Within TASK on r2SCAN geometries, P63mc 4H-SiC with 6.25% N occupancy of the Si sublattice (3.0×10²¹ cm⁻³) (r2SCAN cell dimensions of the dopant-free crystal, periodic neutral dopants, k site 4-fold coordinated by C, local point group m, spin-orbit effects excluded) (remark: not checked against measurements; another form is close in energy, and other methods may prefer it) is found to have a CBM energy of the doped crystal relative to the pristine CBM, after alignment at the host cores of 0.170 eV, a spectral weight PKm(k) of the conduction band edge state of 89 %, a N character at the bottom of the conduction band of 2.2 % and a minority-spin CBM minus majority-spin CBM of 0.032 eV.
GaN (P63mc) at a doping level of 1.2×10²¹ cm⁻³ (2.78% substitution of Ga by Cd) (periodic charge-neutral doping, pristine r2SCAN lattice constants, SOC not included) was studied in TASK on r2SCAN geometries (remark: not checked against measurements; its carriers are neither clearly free nor bound), where its CBM energy of the doped crystal relative to the pristine CBM, after alignment at the host cores equals 0.026 eV, its spectral weight PKm(k) of the conduction band edge state equals 99 %, its Cd character at the bottom of the conduction band equals 1.5 % and its minority-spin CBM minus majority-spin CBM equals 0.016 eV.
P63mc 4H-SiC with 6.25% Ga occupancy of the Si sublattice (3.0×10²¹ cm⁻³) (neutral dopants periodically arranged on hexagonal sites (4 C neighbors, symmetry 3m), undoped lattice constants from r2SCAN, SOC omitted) was studied in HSE06 on r2SCAN geometries (remark: not checked against measurements; another form is close in energy, and other methods may prefer it; its carriers are neither clearly free nor bound), where its CBM energy of the doped crystal relative to the pristine CBM, after alignment at the host cores equals 0.183 eV, its spectral weight PKm(k) of the conduction band edge state equals 96 %, its Ga character at the bottom of the conduction band equals 2.6 % and its minority-spin CBM minus majority-spin CBM equals 0.019 eV.
Sc-substituted InGaZnO4 (R3m, 25% of the Zn sublattice, 3.1×10²¹ cm⁻³) (crystalline, Ga and Zn in distinct layers, ordered neutral dopants, lattice constants fixed at pristine r2SCAN values, SOC neglected) was studied in HSE06 on r2SCAN geometries (remark: not checked against measurements), where its CBM energy of the doped crystal relative to the pristine CBM, after alignment at the host cores equals -0.249 eV, its spectral weight PKm(k) of the conduction band edge state equals 98 % and its Sc character at the bottom of the conduction band equals 1.6 %.
Within LAK on r2SCAN geometries, GaN (P63mc) at a doping level of 1.2×10²¹ cm⁻³ (2.78% substitution of N by Si) (periodic charge-neutral doping, pristine r2SCAN lattice constants, SOC not included) (remark: not checked against measurements) is found to have a CBM energy of the doped crystal relative to the pristine CBM, after alignment at the host cores of 0.117 eV, a spectral weight PKm(k) of the conduction band edge state of 93 %, a Si character at the bottom of the conduction band of 0.8 % and a minority-spin CBM minus majority-spin CBM of 0.018 eV.
3C-SiC (F-43m) containing 1.5×10²¹ cm⁻³ of substitutional N_Si (3.12% of the Si sublattice) (neutral dopants in a periodic supercell, lattice constants fixed at the undoped r2SCAN values, 3m site symmetry, without SOC) was studied in TASK on r2SCAN geometries (remark: not checked against measurements), where its CBM energy of the doped crystal relative to the pristine CBM, after alignment at the host cores equals 0.119 eV, its spectral weight PKm(k) of the conduction band edge state equals 85 %, its N character at the bottom of the conduction band equals 2.8 % and its minority-spin CBM minus majority-spin CBM equals -0.056 eV.
Ge-substituted 3C-SiC (F-43m, 1.56% of the C sublattice, dopant concentration 7.6×10²⁰ cm⁻³) (periodic charge-neutral doping, pristine r2SCAN lattice constants, SOC not included) was studied in r²SCAN (remark: not checked against measurements), where its CBM energy of the doped crystal relative to the pristine CBM, after alignment at the host cores equals -0.014 eV, its spectral weight PKm(k) of the conduction band edge state equals 99 % and its Ge character at the bottom of the conduction band equals 1.3 %.
Within HSE06 on r2SCAN geometries, ZnO (P63mc) at a doping level of 2.6×10²¹ cm⁻³ (6.25% substitution of O by Se) (periodic charge-neutral doping, pristine r2SCAN lattice constants, SOC not included) (remark: not checked against measurements) is found to have a CBM energy of the doped crystal relative to the pristine CBM, after alignment at the host cores of 0.155 eV, a spectral weight PKm(k) of the conduction band edge state of 92 % and a Se character at the bottom of the conduction band of 2.6 %.
Within TASK on r2SCAN geometries, Ge-substituted 3C-SiC (F-43m, 0.926% of the C sublattice, dopant concentration 4.5×10²⁰ cm⁻³) (periodic charge-neutral doping, pristine r2SCAN lattice constants, SOC not included) (remark: not checked against measurements) is found to have a CBM energy of the doped crystal relative to the pristine CBM, after alignment at the host cores of -0.009 eV, a spectral weight PKm(k) of the conduction band edge state of 99 % and a Ge character at the bottom of the conduction band of 0.9 %.
InGaZnO4 (R3m) with Zr on 25% of the Zn sites (3.1×10²¹ cm⁻³) (crystal with Ga and Zn in separate layers, periodic array of neutral dopants, at the undoped r2SCAN lattice, no spin-orbit coupling) was studied in r²SCAN (remark: not checked against measurements), where its CBM energy of the doped crystal relative to the pristine CBM, after alignment at the host cores equals -0.125 eV, its spectral weight PKm(k) of the conduction band edge state equals 95 % and its Zr character at the bottom of the conduction band equals 1.5 %.
Within TASK on r2SCAN geometries, 3C-SiC (F-43m) containing 1.5×10²¹ cm⁻³ of substitutional B_C (3.12% of the C sublattice) (periodic charge-neutral doping, pristine r2SCAN lattice constants, SOC not included) (remark: not checked against measurements; its carriers are neither clearly free nor bound) is found to have a CBM energy of the doped crystal relative to the pristine CBM, after alignment at the host cores of 0.072 eV, a spectral weight PKm(k) of the conduction band edge state of 99 %, a B character at the bottom of the conduction band of 1.0 % and a minority-spin CBM minus majority-spin CBM of 0.004 eV.
β-phase Ga2O3 (C2/m) at a doping level of 1.6×10²¹ cm⁻³ (I substituting for 2.78% of the O atoms) (periodic array of neutral dopants, site beside 3 Ga (1 of them tetrahedral), at the undoped r2SCAN lattice, no spin-orbit coupling) was studied in TASK on r2SCAN geometries (remark: not checked against measurements; forms that distort the whole host were lower), where its CBM energy of the doped crystal relative to the pristine CBM, after alignment at the host cores equals -0.031 eV, its spectral weight PKm(k) of the conduction band edge state equals 92 % and its I character at the bottom of the conduction band equals 1.4 %.
1.85 at.% In-substituted Si (Fd-3m, impurity density 9.2×10²⁰ cm⁻³) (periodic charge-neutral doping, pristine r2SCAN lattice constants, SOC not included) was studied in LAK on r2SCAN geometries (remark: not checked against measurements; its carriers are neither clearly free nor bound), where its CBM energy of the doped crystal relative to the pristine CBM, after alignment at the host cores equals 0.057 eV, its spectral weight PKm(k) of the conduction band edge state equals 97 % and its In character at the bottom of the conduction band equals 1.9 %.
the 4H polytype of SiC (P6₃mc) in which boron occupies 1.56% of the carbon sites (7.6×10²⁰ dopants per cm³) (ordered array of neutral impurities on quasi-cubic (k) sites, 4 nearest-neighbor Si, pure host's r2SCAN lattice, local symmetry 3m, spin-orbit coupling neglected) was studied in r²SCAN (remark: not checked against measurements; another form is close in energy, and other methods may prefer it; its carriers are neither clearly free nor bound), where its CBM energy of the doped crystal relative to the pristine CBM, after alignment at the host cores equals 0.049 eV, its spectral weight PKm(k) of the conduction band edge state equals 99 %, its B character at the bottom of the conduction band equals 0.5 % and its minority-spin CBM minus majority-spin CBM equals 0.001 eV.
4H-SiC (P63mc) with N on 1.56% of the Si sites (7.6×10²⁰ cm⁻³) (periodic array of neutral dopants, site beside 4 C (quasi-cubic), at the undoped r2SCAN lattice, site symmetry m, no spin-orbit coupling) was studied in HSE06 on r2SCAN geometries (remark: not checked against measurements; another form is close in energy, and other methods may prefer it), where its CBM energy of the doped crystal relative to the pristine CBM, after alignment at the host cores equals 0.020 eV, its spectral weight PKm(k) of the conduction band edge state equals 88 %, its N character at the bottom of the conduction band equals 1.0 % and its minority-spin CBM minus majority-spin CBM equals 0.021 eV.
4H-SiC (P63mc) with B on 2.08% of the C sites (1.0×10²¹ cm⁻³) (periodic array of neutral dopants, site beside 4 Si (quasi-cubic), at the undoped r2SCAN lattice, site symmetry 3m, no spin-orbit coupling) was studied in HSE06 on r2SCAN geometries (remark: not checked against measurements; another form is close in energy, and other methods may prefer it; its carriers are neither clearly free nor bound), where its CBM energy of the doped crystal relative to the pristine CBM, after alignment at the host cores equals 0.064 eV, its spectral weight PKm(k) of the conduction band edge state equals 99 %, its B character at the bottom of the conduction band equals 0.5 % and its minority-spin CBM minus majority-spin CBM equals 0.008 eV.
P63mc 4H-SiC with 2.78% Sn occupancy of the C sublattice (1.3×10²¹ cm⁻³) (neutral dopants periodically arranged on hexagonal sites (4 Si neighbors, symmetry 3m), undoped lattice constants from r2SCAN, SOC omitted) was studied in LAK on r2SCAN geometries (remark: not checked against measurements; another form is close in energy, and other methods may prefer it), where its CBM energy of the doped crystal relative to the pristine CBM, after alignment at the host cores equals -0.112 eV, its spectral weight PKm(k) of the conduction band edge state equals 91 % and its Sn character at the bottom of the conduction band equals 5.5 %.
Within HSE06 on r2SCAN+rVV10 geometries, 2H-MoS2 (P63/mmc) with N on 6.25% of the S sites (2.3×10²¹ cm⁻³) (bulk layered crystal, periodic array of neutral dopants, at the undoped r2SCAN+rVV10 lattice, no spin-orbit coupling) (remark: not checked against measurements; its carriers are neither clearly free nor bound) is found to have a CBM energy of the doped crystal relative to the pristine CBM, after alignment at the host cores of 0.147 eV, a spectral weight PKm(k) of the conduction band edge state of 87 % and a N character at the bottom of the conduction band of 0.8 %.
Within TASK on r2SCAN geometries, P63mc 4H-SiC with 2.78% Sb occupancy of the C sublattice (1.3×10²¹ cm⁻³) (neutral dopants periodically arranged on hexagonal sites (4 Si neighbors, symmetry 3m), undoped lattice constants from r2SCAN, SOC omitted) (remark: not checked against measurements; another form is close in energy, and other methods may prefer it) is found to have a CBM energy of the doped crystal relative to the pristine CBM, after alignment at the host cores of -0.227 eV, a spectral weight PKm(k) of the conduction band edge state of 91 % and a Sb character at the bottom of the conduction band of 5.6 %.
Within HSE06 on r2SCAN geometries, Sb-substituted InGaZnO4 (R3m, 25% of the Zn sublattice, 3.1×10²¹ cm⁻³) (Ga/Zn layer-ordered crystal, periodic neutral dopants on Cs sites, pristine r2SCAN cell, no SOC) (remark: not checked against measurements) is found to have a CBM energy of the doped crystal relative to the pristine CBM, after alignment at the host cores of 0.627 eV, a spectral weight PKm(k) of the conduction band edge state of 52 % and a Sb character at the bottom of the conduction band of 15 %.
Within LAK on r2SCAN geometries, GaN (P63mc) with Ge on 2.08% of the N sites (9.2×10²⁰ cm⁻³) (periodic array of neutral dopants, at the undoped r2SCAN lattice, no spin-orbit coupling) (remark: not checked against measurements) is found to have a CBM energy of the doped crystal relative to the pristine CBM, after alignment at the host cores of 0.086 eV, a spectral weight PKm(k) of the conduction band edge state of 94 %, a Ge character at the bottom of the conduction band of 0.9 % and a minority-spin CBM minus majority-spin CBM of 0.013 eV.
Within r²SCAN, 4H-SiC (P63mc) with B on 0.781% of the C sites (3.8×10²⁰ cm⁻³) (periodic array of neutral dopants, site beside 4 Si (quasi-cubic), at the undoped r2SCAN lattice, site symmetry 3m, no spin-orbit coupling) (remark: not checked against measurements; another form is close in energy, and other methods may prefer it; its carriers are neither clearly free nor bound) is found to have a CBM energy of the doped crystal relative to the pristine CBM, after alignment at the host cores of 0.022 eV, a spectral weight PKm(k) of the conduction band edge state of 99 %, a B character at the bottom of the conduction band of 0.3 % and a minority-spin CBM minus majority-spin CBM of 0.002 eV.
3C-SiC (F-43m) containing 1.8×10²¹ cm⁻³ of substitutional Ge_C (3.7% of the C sublattice) (periodic charge-neutral doping, pristine r2SCAN lattice constants, SOC not included) was studied in r²SCAN (remark: not checked against measurements), where its CBM energy of the doped crystal relative to the pristine CBM, after alignment at the host cores equals -0.026 eV, its spectral weight PKm(k) of the conduction band edge state equals 97 % and its Ge character at the bottom of the conduction band equals 3.2 %.
P63mc 4H-SiC with 6.25% B occupancy of the C sublattice (3.0×10²¹ cm⁻³) (ordered array of neutral impurities on quasi-cubic (k) sites, 4 nearest-neighbor Si, pure host's r2SCAN lattice, local symmetry 3m, spin-orbit coupling neglected) was studied in LAK on r2SCAN geometries (remark: not checked against measurements; another form is close in energy, and other methods may prefer it; its carriers are neither clearly free nor bound), where its CBM energy of the doped crystal relative to the pristine CBM, after alignment at the host cores equals 0.146 eV, its spectral weight PKm(k) of the conduction band edge state equals 98 %, its B character at the bottom of the conduction band equals 2.1 % and its minority-spin CBM minus majority-spin CBM equals 0.010 eV.